We ran r²SCAN on La6Rh4Pd (I-42m) and found that its 5d-projected electron count per La site in the occupied bands is 2.1, its occupied La 5d band centre relative to E_F is -2.11 eV, its 4f-projected electron count per La site in the occupied bands is 0.2, its occupied La 4f band centre relative to E_F is -2.00 eV, its 4d-projected electron count per Rh site in the occupied bands is 8.4 and its occupied Rh 4d band centre relative to E_F is -2.34 eV.